Computed values

Compound, Symmetry, System, Functional, Remark, Result
TiSeHI, Cm, -, r2SCAN+D3(BJ), -, highest Γ-point phonon frequency of the simulation cell 957.4 cm-1
Li3Pb, "Fm-3m, No. 225", at 3 GPa, BEEF-vdW, -, lowest zone-center optical phonon frequency (negative if imaginary) 238.9 cm-1
AgAuC2Ir2Y4, "I4/mmm, No. 139", -, r²SCAN, doubtful: the cell and its end members may not have kept one structure, formation energy referenced to the P4/mmm phases of Y2IrAuC and Y2IrAgC -0.876 meV per atom
BeCdTe4Zn2, "R3m, No. 160", -, r²SCAN, -, ε_s 10.2
Al2CaF2O8Si2Sr, "C2, No. 5", -, HSE, -, computed smallest valence-to-conduction band gap at the same k-point 7.152 eV
CsLiCdO2, P3m1, -, optB86b-vdW, -, effective mass of electrons 0.29 m_0
ordered Mg0.2Zn0.8O, "I4/mmm, No. 139", +0.75% biaxial strain in the (100) plane, PET-OMAD-S (machine-learned potential), -, "average lattice thermal conductivity at room temperature 6.373 W/(m K); in-plane (⊥ c) lattice thermal conductivity at room temperature 6.931 W/(m K); isotopically pure lattice thermal conductivity κ_pure at room temperature, averaged over x, y and z 6.425 W/(m K)"
AgInS3Zn, "Cm, No. 8", -, MS2, -, computed electronic band gap 0.71 eV
In4GaAs3Sb2, R3m, +1% biaxial strain in the (11-20) plane, PET-OMAD-S (machine-learned potential), -, lowest zone-center optical phonon frequency (negative if imaginary) 26.64 cm-1
As4In5N, "Imm2, No. 44", -, r²SCAN, -, lowest zone-center optical phonon frequency (negative if imaginary) 44.71 cm-1
Y4Ti4Sn3Ge, I4mm, -, HSE03, -, magnetization M 0.22 μB per atom
Sc2AlN3, C2/m, +1.5% shear strain between [010] and [100], PET-MAD-S 1.6 (machine-learned potential), -, strain energy per atom 1.057 meV per atom; shear stress σ_s 2.188 GPa
CaPb4S5, "I4/m, No. 87", -, r²SCAN, -, direction-averaged hole mass m_h (harmonic mean) 0.362 m_0
TiTaWAl, Pmmm, -, r2SCAN+SOC, -, average volume per atom 16.3 Å³/atom
Au2CaMgSi, "I-4m2, No. 119", -, GGA-PBEsol, -, electronic DOS in a window of about ±0.2 eV centered on the Fermi energy 0.516 states/eV per atom; direction-averaged Drude plasma frequency 5.405 eV; free-carrier plasma energy in the ab plane 5.371 eV; free-carrier plasma energy in the c direction 5.471 eV; direction-averaged ρλ 11.49 10⁻¹⁶ Ω m²; ρ_0λ within the basal plane 11.16 10⁻¹⁶ Ω m²
Ca2O10SiSnTi2, "C2, No. 5", "+2.25% biaxial strain in the (010) plane, other dimensions held", r2SCAN+D3(BJ), -, strain energy per atom 9.635 meV per atom; average in-plane stress (σ_xx + σ_yy)/2 (tensile > 0) 5.336 GPa